First-principles data

| formula | case | theory | ¹³C isotropic hyperfine parameter a$_{iso}$ [MHz] | anisotropic ¹³C HFC A$_{aniso}$ (A∥ = A$_{iso}$ + 2A_aniso) [MHz] | Voronoi atomic spin population ρ [electrons] |
|---|---|---|---|---|---|
| 4H-SiC | rhenium incorporated on the silicon sublattice, 4H polytype, charge +1, spin 1, on the quasi-cubic site of Si, about C3v symmetry, nucleus: C with 3 Si at 1.89 to 1.91 Å and 1 Re at 1.97 Å, 1.97 Å from the atom with the most spin, mean of 3 alike | DD-PBE0 on HSE06 geometries | -11.7 | -0.95 | 0.050 |
| cubic diamond (C) | substitutional zirconium, charge +1, spin 1/2, about Cs symmetry, nucleus: C with 3 C at 1.46 to 1.53 Å and 1 Zr at 1.90 Å, with the most spin, mean of 2 alike | PBEsol on HSE06 geometries | 14.8 | 22.9 | 0.180 |